Simulation summary

Q: What does PBEsol+DMFT give for CaNi4Ga6 (P-6m2)?
A: The largest lasting moment of a d shell in the paramagnet is 0.049 μB, the largest instantaneous moment of a d shell is 0.977 μB and the mass enhancement of the quasiparticles is 1.181.

Task: estimate the DFT (r2SCAN) result for a Nb atom occupying a Hf lattice site (Nb_Hf) in HfZr2SnSe8 (P-3m1) (on 1 of 4 sublattice sites) (remark: doubtful).
Answer: net spin moment of the cell 1 μB

Task: estimate the vdW-DF2 result for a Fe atom occupying a Mo lattice site (Fe_Mo) (site 1 of 2) in Mo2SnS6 (P3m1) (on 1 of 8 sublattice sites) (remark: doubtful).
Answer: substitution energy 2.48 eV

Task: estimate the hybrid DFT (HSE06) result for the neutral As vacancy (V_As) (site 4 of 4) in HgGa4As4S (Cm) (calculated in a cell of 30 atoms).
Answer: calculated widest gap near the Fermi level 0.628 eV and calculated gap between filled and empty levels 0.000 eV

Q: What does DFT (r2SCAN) give for a vanadium atom occupying an Au lattice site in Au3Cu (Pm-3m) (on 1 of 24 sublattice sites) (remark: doubtful)?
A: The net spin moment of the cell is 3.309 μB.

Q: What does MACE-MPA-0 (machine-learned potential) give for NaSi3Ge3 (Cmc21) (remark: doubtful: it relaxed to a cell whose proportions differ from the given one's by over 8%)?
A: The bulk modulus is 58 GPa.

Q: What does hybrid DFT (HSE06) give for a (1 1 0)-oriented Ti5Ru3 surface (P4/mmm) (t_film = 4.3 Å)?
A: The calculated band gap is 0.00 eV.

Q: What does SOGGA give for the (100) surface of BaCaGe (Pnma) (17.0 Å film)?
A: The work function is 3.51 eV.